Calculated properties

activated complex through which SiF<sub>4</sub> and GeH<sub>4</sub> exchange ligands in the gas phase to form SiHF<sub>3</sub> and GeH<sub>3</sub>F, reaction path with spin multiplicity 1 / ωB97X-D3(BJ) / Si-F distance (breaking bond) 1.78 Å / Si-F Mayer bond order (breaking bond) 0.71 / Ge-H distance (breaking bond) 1.82 Å / Ge-H Mayer bond order (breaking bond) 0.38 / Si-H distance (forming bond) 1.59 Å / Si-H Mayer bond order (forming bond) 0.58
InP (F-43m), H_i at the P core of the perfect 60° dislocation, Burgers vector 1/2⟨110⟩, line along ⟨110⟩, glide plane (111), core structure: glide set, with a 5/7 ring and a single period, one defect per 16.7 Å of line / dielectric-dependent r2SCAN hybrid on r2SCAN geometries (remark: the same calculation in r2SCAN missed its lab check in Si; includes the potential of a charged line, which depends on the cell) / binding energy to the dislocation (positive if they attract, charge +1) 1.52 eV
GB diffusion of N in the Σ5 (310)[001] symmetric tilt GB of fcc Ir / r2SCAN (remark: this method missed its lab check) / energy of the substitutional N above the most stable state of N there 0.88 eV / energy of the interstitial N above the most stable state of N there 0.00 eV
wurtzite AlN, defect pair of substitutional carbon on the nitrogen site and substitutional carbon on the nitrogen site, charge -1, spin 1/2, about Cs symmetry, nucleus: Al with 2 N at 1.89 Å and 2 C at 1.94 to 1.97 Å, 1.97 Å from the atom with the most spin / r2SCAN on HSE06 geometries (remark: the isotropic part lacks core polarization) / isotropic ²⁷Al hyperfine coupling a -45.7 MHz / axial ²⁷Al hyperfine coupling b (A∥ = a + 2b) 12.9 MHz
Mo substituting for Si near the interface of amorphous SiO<sub>2</sub> on single-layer MoS<sub>2</sub>, 3.1 Å into the amorphous SiO2 from interface 2, at a site bonded to 4 O, Fermi level at the VBM of monolayer MoS2, against bcc Mo and Si / HISS (remark: one site in one model; includes a wider rearrangement of the stack; the defect moves or rebonds away from this site; not converged with the cell's size; a hybrid's energy for a metal is a doubtful reference; not checked against measurements) / formation energy (charge -1) 7.09 eV
IrSi (Pnma), MnP-type structure, axes b < a < c, in shear on (100) along [010], other stresses relaxed / r2SCAN / strain normal to the plane (at 17.5% shear strain) 0.4 %
TeO<sub>2</sub> in non-crystalline form, reaction Te-O + H2O → Te-OH + H-O of one molecule with one Te-O bond, one 2.13 Å bond taken as typical, in a 132° Te–O–Te linkage with 4 O on the attacked Te and 2 Te on the leaving-group O, reactant state with the molecule nearby / r2SCAN+rVV10 (remark: a learned potential made the glass; other bonds change too) / Bader charge of the attacked Te 2.36 e / Bader charge of the leaving O -1.17 e / Bader charge of the molecule's O -1.31 e / Bader charge of the transferred H 0.66 e
superlattice of alternating rutile TiO<sub>2</sub> and SnO<sub>2</sub> layers in the (101) orientation, 1/3 cation-layer stacking, stress-free Pc structure, axes of the ideal rutile cell / PBEsol (remark: the same calculation in PBEsol on the r2SCAN+rVV10 structure missed its lab check) / optical permittivity along a 4.89 / optical permittivity along b 4.99 / optical permittivity along c 5.46
single interstitial Nb atom in a-W<sub>4</sub>N, relaxed from the largest voids, site-averaged / r2SCAN (remark: a learned potential made the glass) / Bader charge of Nb (at rest) 1.20 e / Bader volume of Nb (at rest) 13.0 Å³ / magnetic moment of Nb (at rest) 0 μB / distance from Nb to its nearest atom (at rest) 2.24 Å
amorphous indium gallium zinc oxide with an atomic ratio of In:Ga:Zn = 2:3:1, O atom (bonded to 1 In and 2 Ga; 3.01 Å from the defect) at an O vacancy (charge +2; the missing O was bonded to 1 In, 1 Ga and 1 Zn; nearest metals Zn at 2.3 Å, In at 2.4 Å, Ga at 2.6 Å, In at 3.0 Å and In at 3.2 Å) / r2SCAN (remark: not checked against measurements; a learned potential made the glass; includes a lasting rearrangement of the glass; without the cell's charged background, about 0.2 eV higher per unit of positive charge; with the core hole its sign may differ) / initial-state O 1s binding-energy shift (relative to its element's mean in the defect-free film) 0.11 eV / initial-state O 1s binding-energy shift (relative to the same atom without the defect) -0.06 eV
cyclo[CH<sub>2</sub>CH<sub>2</sub>CH<sub>2</sub>CH<sub>2</sub>CH<sub>2</sub>CH<sub>2</sub>] ring on Si-terminated C49-TiSi<sub>2</sub>(021) with lattice constants a < c < b / rev-vdW-DF2 / zero-point energy change on adsorption 0 eV / net Bader charge on the adsorbate -0.06 e / work function change on adsorption (one adsorbate per 1.36 nm²) -0.12 eV / highest harmonic wavenumber of the adsorbate 2956 cm-1
Al<sub>7</sub>BN<sub>8</sub> (Cm), substitutional cerium on the aluminum site, chemically ordered alloy, 4b site, 4 N neighbors, mean bond length 1.90 Å / HSE06 / distance from the Ce atom to its nearest neighbour, N (charge +2) 2.14 Å / displacement of the Ce atom from the lattice site (charge +2) 0.27 Å / distance from the Ce atom to its nearest neighbour, N (charge +1) 2.16 Å / displacement of the Ce atom from the lattice site (charge +1) 0.18 Å / distance from the Ce atom to its nearest neighbour, N (charge 0) 2.21 Å / displacement of the Ce atom from the lattice site (charge 0) 0.13 Å
GeSe in non-crystalline form, reaction Ge-Se + HF → Ge-F + H-Se of one molecule with one Ge-Se bond, single bond of length 2.37 Å chosen for a low saddle-point energy, nearest neighbours 2 Se and 2 Ge for the attacked Ge and 2 Ge for the leaving Se, angle at the latter 113° / r2SCAN+rVV10 (remark: barely checked against measurements; a learned potential made the glass; other bonds change too; probably about 0.2 eV too low, to judge by coupled cluster on molecules; the highest of 2 saddles; the attacked bond doesn't fully break) / transition-state energy (relative to the free gas and the empty glass) 0.19 eV / activation barrier (from the molecule's lowest state beside the bond) 0.57 eV
diamond cubic Si (Fd-3m), Au on Si's site next to Ge on Si's site, charge 0, spin 3/2, about C3v symmetry, nucleus: Si with 4 Si at 2.35 to 2.36 Å, 5.91 Å from the atom with the most spin, mean of 3 alike / r2SCAN on HSE06 geometries (remark: the ground state is unsure; the isotropic part lacks core polarization) / isotropic ²⁹Si hyperfine coupling a -8.72 MHz / axial ²⁹Si hyperfine coupling b (A∥ = a + 2b) -1.57 MHz
HfZrO<sub>4</sub> (P-1), substitutional copper on the zirconium site, ordered alloy / HSE06 (remark: a further charge may be stable; this method missed its lab check) / highest stable charge 2 e
reaction CH<sub>3</sub>C(C)NCCHN* → CH<sub>3</sub>C(C)NC* + HCN* on the Al/Co termination of CoAl(110) precovered by I at 2.2 per nm², lateral cell area: 0.91 nm² / harmonic transition-state theory on rev-vdW-DF2 (remark: this method missed its lab check on clean surfaces' barriers; the barrier may be too high, as the path starts above the reactants' lowest state; the program warned about an electronic state) / log10 of the forward rate constant in s⁻¹ (200 °C) -0.1 / log10 of the forward rate constant in s⁻¹ (300 °C) 2.4 / log10 of the forward rate constant in s⁻¹ (400 °C) 4.2 / log10 of the backward rate constant in s⁻¹ (300 °C, per site at unit coverages) -4.0